* wurtzite AlN [P63mc], Mg on Al's site next to a vacancy of Al, net spin 2 μB at charge -2 and 1 μB at charge -3: r²SCAN (remark: the pair isn't bound at some charges; such energies were too low in their lab check) vertical emission energy for radiative electron capture at charge state -2 1.88 eV, vertical absorption energy for exciting an electron from the defect at charge -3 to the conduction band 3.02 eV, vertical emission energy for recombination of a valence band hole with the defect in charge state -3 1.89 eV, E_abs for hole photoemission to the valence band from q = -2 (vertical) 3.02 eV
* pristine β-Si3N4(0001), F atom (in F2S; bonded to S; F-S 1.57 Å) of reacted SF6 (split into F2S (on N) and 4 × F (on Si)), surface concentration Γ = 0.67 nm⁻²: r2SCAN+rVV10 (remark: the surface is metastable, as it has a lower form; other products may be lower) perpendicular height above the outermost heavy atom of the adsorbate-free substrate 1.6 Å
* aqueous oxidation of the Si-Ge bond of Si(OH)2-Ge on an edge of a ten-atom cage cut from silicon and capped with H, as on a (100) face, with Si elsewhere (a cluster model of SiGe) by H2O2, stepwise oxidative pathway, 1 M etchant, 3 added explicit waters: ωB97M-V/C-PCM//B3LYP-D4 (remark: this method missed its lab check) ΔG of the reactant complex vs. separated reactants (25 °C) 20.9 kJ/mol, Gibbs free energy of the first intermediate (adduct) relative to the separated reactants at 25 °C 69.3 kJ/mol, Gibbs free energy of TS2 (2 H transfers) relative to the separated reactants at 25 °C 78.0 kJ/mol, Gibbs free energy change from the separated reactants to the second intermediate, an adduct, at 25 °C 46.6 kJ/mol, Gibbs energy of the third transition state relative to the separated reactants (Ge-O forms, Si-Ge breaks, O-O breaks and 3 H transfers, 25 °C) 83.4 kJ/mol, relative free energy of the product complex (PC) at 25 °C, with the sum of the isolated reactants set to zero -436.5 kJ/mol
* a-In2O3, reaction In-O + HBr → In-Br + H-O of one molecule with one In-O bond, single site chosen for a low-energy TS and product: bond length 2.07 Å, In under attack bound to 5 O, departing O bound to 3 In with angles of 93° and 115° to that bond: PBE0-D3(BJ) on r2SCAN+rVV10 geometries (remark: the same calculation in r2SCAN+rVV10 missed its lab check on reaction energies; a learned potential made the glass; other bonds change too; the search is unsure in glasses with a metal; the molecule splits at another bond first; the attacked bond doesn't fully break) ΔE_rxn (vs. free molecule + empty glass, negative = favourable) -0.68 eV
* hafnon (hafnium silicate), P(Si)–Y(Hf) pair, charge -1, spin 1/2, about C1 symmetry, nucleus: O with 1 P at 1.68 Å and 2 Hf at 2.11 to 2.18 Å, 1.68 Å from the atom with the most spin: DD-PBE0 on HSE06 geometries (remark: this charge is never the stable one) ¹⁷O A_iso -140 MHz, anisotropic ¹⁷O hyperfine coupling constant b (A∥ = a + 2b) -26.4 MHz, ¹⁷O CQ -4.23 MHz, local spin population from Voronoi analysis 0.166 electrons
* Pb2ZrTiO6 [R3m], Be on Zr's site: DD-RSH-CAM minimum Be–O interatomic distance in charge state 0 1.54 Å, Be displacement from the ideal lattice site, charge state 0 1.09 Å, minimum Be–O interatomic distance in charge state -2 1.55 Å, Be displacement from the ideal lattice site, charge state -2 0.97 Å
* CuAu-I ordered InGaAs2 [P-4m2], Be on Ga's site next to Si on In's site, In and Ga in alternate (001) planes (the real alloy is mostly random), charge 0, C1 symmetry: PBEsol at r2SCAN's lattice Be–As separation averaged over 3 neighbours of the defect's beryllium atom (64-site supercell, single-k-point sampling) 2.312 Å, Si–As separation averaged over 4 neighbours of the defect's silicon atom (64-site supercell, single-k-point sampling) 2.433 Å
* N2 on NbSi2(10-12) with Si termination and an N precoverage of 5.9 per nm², slab area 1.53 × 10⁻¹⁴ cm² per cell: rev-vdW-DF2 (remark: the surface itself rearranges; the layer rearranges into a lower form than its reference) net Bader charge of the adsorbate -2.29 e, Δφ on adsorption 0.07 eV, maximum harmonic vibrational wavenumber of the adsorbate 946 cm-1
* the gas-phase dissociation ScCl2(NHtBu)⁻ → ScCl2 + NHtBu⁻: ωB97M-V//ωB97X-D3(BJ) (remark: not checked against measurements; unsure, as CCSD(T) disagrees) D(0 K) 4.56 eV
* (CH3)2NNH2(ads) → CH3N(CH2)NH2(ads) + H(ads) on Ru(0001) at a CH2CHCHCH2 precoverage of 2.0 nm⁻², slab area 1.02 × 10⁻¹⁴ cm² per cell: optB88-vdW//rev-vdW-DF2 (remark: the same calculation in rev-vdW-DF2 missed its lab check on clean surfaces' barriers) Ea from the adsorbed reactant 0.70 eV, coverage-induced shift of the transition-state energy from its clean-surface value, both relative to the gas phase 0.54 eV
* fluorinated (-111)-oriented slab of monoclinic HfO2 with 18.3 × 10¹⁴ fluorine atoms per cm², ligand transfer F* + AlCl2(CH3) → Cl* + AlFCl(CH3), which hands Cl to a top Hf atom (originally bonded to 5 F and 3 O), periodic surface cell, 1.31 nm² in area: RPBE//r2SCAN+rVV10 (remark: not checked against measurements; the starting site has a lower form; the surface is metastable, as it has a lower form) ΔE_ads before reaction (negative if bound) 0.05 eV, ΔE (separated reactants → separated products, most stable surface structure found) 0.33 eV
* rocksalt-structured MgO/ZnO superlattice with (111) interfaces, layers 2 and 2 cation planes thick, unstressed R-3m cell, pseudo-cubic axes ordered a ≤ b ≤ c, one domain at 0 K, strain held fixed: DFT-LDA (remark: not checked against measurements; r2SCAN+rVV10 misses the rise in permittivity seen in real (Be,Mg)O films) mean static relative permittivity 15.4, out-of-plane static relative permittivity 13.6, εs along a 15.4, static dielectric constant along b 15.4, static dielectric tensor component εcc 15.4